r2SCAN+SOC gives the (010) surface of LaY4P5 (space group Immm) (11.4 Å film) a WF of 3.91 eV.
DFT-LDA gives the (110) surface plane of TiTaNbIr (space group F-43m, No. 216) (6.7 Å thick film) a WF of 4.21 eV.
DFT (PBEsol) predicts that the (100) surface of NbPd2 (space group I4/mmm) (10.0 Å film) has a WF of 4.44 eV.
HSE06 hybrid DFT predicts that the (110) surface plane of Pd4AuZn5 (space group P4/mmm, No. 123) (8.1 Å thick film) has a WF of 4.48 eV.